Computed values

At the LDA level, a parallel bilayer of ZrS2 on H-MoTe2 in AbA CaB stacking (stacking notation starts at the bottom, capitals mark anions, common in-plane lattice imposed on the layers) (remark: not checked against measurements; rough, as the gap is nearly or fully closed) shows a total energy relative to the AbA BcA stacking configuration of 52.24 meV per unit cell, a van der Waals gap (distance between facing atomic planes) of 3.167 Å, a ΔV (top vacuum − bottom vacuum) of -403.4 mV, an interlayer shear frequency ω$_{S}$ in the rigid-layer model of 8.7 cm^-1 and a rigid-layer compressional mode frequency of 32.8 cm^-1.
According to rev-vdW-DF2, a parallel bilayer of SnS2 on H-MoTe2 midway between AbA BcA and AbA CaB stacking (sites lettered from the bottom, anions in capitals, strained to a common lattice) (remark: not checked against measurements; rough, as the gap is nearly or fully closed; sensitive to the choice of valence shells) has a total energy relative to the AbA BcA stacking configuration of 34.41 meV per unit cell and a van der Waals gap (distance between facing atomic planes) of 3.302 Å.
According to LDA, a parallel bilayer of HfS2 on H-MoTe2 midway between AbA BcA and AbA CaB stacking (stacking notation starts at the bottom, capitals mark anions, common in-plane lattice imposed on the layers) (remark: not checked against measurements; rough, as the gap is nearly or fully closed) has a total energy relative to the AbA BcA stacking configuration of 38.39 meV per unit cell, a van der Waals gap (distance between facing atomic planes) of 3.193 Å and a ΔV (top vacuum − bottom vacuum) of -354.1 mV.
According to r2SCAN+rVV10, a parallel bilayer of CdI2-type ZnCl2 on H-MoTe2 with its upper layer shifted 1/6 of the cell's long diagonal from AbA AbC stacking (sites lettered from the bottom, anions in capitals, strained to a common lattice, AbA BcA is at 1/3) (remark: not checked against measurements) has a total energy relative to the AbA BcA stacking configuration of 34.15 meV per unit cell, a van der Waals gap (distance between facing atomic planes) of 3.736 Å and a ΔV (top vacuum − bottom vacuum) of 96.5 mV.
According to r2SCAN+rVV10, a parallel bilayer of PtS2 on H-MoTe2 in AbA AbC stacking (stacking notation starts at the bottom, capitals mark anions, common in-plane lattice imposed on the layers) (remark: not checked against measurements) has a total energy relative to the AbA BcA stacking configuration of 101.35 meV per unit cell, a van der Waals gap (distance between facing atomic planes) of 3.975 Å and a ΔV (top vacuum − bottom vacuum) of -113.5 mV.
According to r2SCAN+rVV10, a bilayer of PtSSe (S-Pt-Se from the bottom) on H-MoTe2 with its upper layer shifted 1/6 of the cell's long diagonal from AbA AbC stacking (sites lettered from the bottom, anions in capitals, strained to a common lattice, AbA BcA is at 1/3) (remark: not checked against measurements) has a total energy relative to the AbA BcA stacking configuration of 75.14 meV per unit cell, a van der Waals gap (distance between facing atomic planes) of 3.626 Å and a ΔV (top vacuum − bottom vacuum) of 488.8 mV.